Simulation summary

With PET-OMat-S (machine-learned potential), we obtain for Li4Mg3Bi (Im-3m, no. 229) (remark: doubtful: the cell and its end members may not have kept one structure) a ΔE_mix vs. P4/mmm LiBi and P4/mmm LiMg of -59.15 meV atom⁻¹.